With r²SCAN, we obtain for MnFePtNi in Cmmm, No. 65 (at a pressure of 4.5 GPa) an average DOS within approximately ±0.2 eV of the Fermi level of 0.739 states/eV per atom, a spin polarization near EF of -5.75 % and a highest spin magnetic moment among all atomic sites of 2.994 μB.

With r²SCAN, we obtain for ZrTi4N5 in Immm, No. 71 (under biaxial strain of -1% in the (001) plane) an average DOS within approximately ±0.2 eV of the Fermi level of 0.408 states/eV per atom, an E_strained − E_unstrained of 3.914 meV atom⁻¹ and a mean in-plane normal stress in the tension-positive convention of -5.862 GPa.

Calculations on hcp iridium in P6_3/mmc, No. 194 (under biaxial strain of -3% in the (0001) plane) with TPSS yield an average DOS within approximately ±0.2 eV of the Fermi level of 1.130 states/eV per atom, an average band velocity magnitude at EF of 5.815 10⁵ m/s, an E_strained − E_unstrained of 58.16 meV atom⁻¹ and a mean in-plane normal stress in the tension-positive convention of -23.95 GPa.

With AM05, we obtain for Nb5CN4 in R-3m, No. 166 an average DOS within approximately ±0.2 eV of the Fermi level of 0.419 states/eV per atom.

With PW91, we obtain for InTiCN in P4/mmm, No. 123 an average DOS within approximately ±0.2 eV of the Fermi level of 0.326 states/eV per atom and an average band velocity magnitude at EF of 5.138 10⁵ m/s.

Calculations on VWO5 in I4mm, No. 107 with LDA yield an average DOS within approximately ±0.2 eV of the Fermi level of 0.295 states/eV per atom.

With vdW-DF, we obtain for HfTiN2 in P4/mmm, No. 123 an average DOS within approximately ±0.2 eV of the Fermi level of 0.445 states/eV per atom and an average band velocity magnitude at EF of 6.860 10⁵ m/s.

Calculations on Mo2RuCoSi2 in Pmmm, No. 47 (under biaxial strain of +2.4% in the (001) plane) with RPBE yield an average DOS within approximately ±0.2 eV of the Fermi level of 0.695 states/eV per atom.

With PBE, we obtain for HgSnSeTe in P4/mmm, No. 123 (keeping the PbSnSeTe lattice) an average DOS within approximately ±0.2 eV of the Fermi level of 0.366 states/eV per atom and an average band velocity magnitude at EF of 5.818 10⁵ m/s.

Calculations on C15 ZrV2 in Fd-3m, No. 227 (under biaxial strain of -3.6% in the (001) plane) with LDA+SOC yield an average DOS within approximately ±0.2 eV of the Fermi level of 1.827 states/eV per atom.

With MS2, we obtain for ZrNbCN in R3m (+2% biaxial strain in the (0001) plane) an average DOS within approximately ±0.2 eV of the Fermi level of 0.338 states/eV per atom and an average band velocity magnitude at EF of 6.674 10⁵ m/s.

Calculations on HfTiSi2 in P2_1/m, No. 11 with PBEsol yield an average DOS within approximately ±0.2 eV of the Fermi level of 0.288 states/eV per atom.

With r²SCAN, we obtain for SiGe2C in P-6m2, No. 187 an average DOS within approximately ±0.2 eV of the Fermi level of 0.257 states/eV per atom.

With optB88-vdW, we obtain for 1T-tantalum disulfide an average DOS within approximately ±0.2 eV of the Fermi level of 0.481 states/eV per atom and an average band velocity magnitude at EF of 5.424 10⁵ m/s.

With PBEsol, we obtain for Co6Ge2Si in P-6 (on the lattice of Pt6Ge2Si) an average DOS within approximately ±0.2 eV of the Fermi level of 1.417 states/eV per atom, a spin polarization near EF of -80.35 % and a highest spin magnetic moment among all atomic sites of 1.225 μB.

With revPBE, we obtain for Mo3CrN4 in P2/m, No. 10 (under biaxial strain of +2% in the (001) plane) (remark: doubtful) an average DOS within approximately ±0.2 eV of the Fermi level of 0.539 states/eV per atom.

Calculations on Cr6GaPb in Pm-3, No. 200 with WC yield an average DOS within approximately ±0.2 eV of the Fermi level of 0.785 states/eV per atom.

With PBEsol, we obtain for an atomically thin sheet of tungsten ditelluride (+1% in-plane biaxial strain) an average DOS within approximately ±0.2 eV of the Fermi level of 0.157 states/eV per atom, an E_strained − E_unstrained of 2.985 meV atom⁻¹ and an average in-plane stress (tensile positive) of 1.338 N/m.

Calculations on perovskite-type LaRh3B (uniaxial strain ∥ [001]: +0.75%) with PBE yield an average DOS within approximately ±0.2 eV of the Fermi level of 0.720 states/eV per atom.

Calculations on InAgO in Cmme, No. 67 with PBEsol yield an average DOS within approximately ±0.2 eV of the Fermi level of 0.104 states/eV per atom.

Calculations on tungsten mononitride in P6_3mc, No. 186 (under biaxial strain of -3.6% in the (0001) plane, other dimensions fixed) with SCAN yield an average DOS within approximately ±0.2 eV of the Fermi level of 0.557 states/eV per atom, an average band velocity magnitude at EF of 4.711 10⁵ m/s, an E_strained − E_unstrained of 70.62 meV atom⁻¹ and a mean in-plane normal stress in the tension-positive convention of -28.27 GPa.

Calculations on stage-1 LiC6 with GFN1-xTB (tight binding) yield an average DOS within approximately ±0.2 eV of the Fermi level of 0.190 states/eV per atom.

Calculations on HfSiC2 in Pmm2, No. 25 with PBEsol yield an average DOS within approximately ±0.2 eV of the Fermi level of 0.373 states/eV per atom and an average band velocity magnitude at EF of 5.905 10⁵ m/s.

With rSCAN, we obtain for L10 NiCu in P4/mmm, No. 123 (remark: doubtful) an average DOS within approximately ±0.2 eV of the Fermi level of 1.001 states/eV per atom.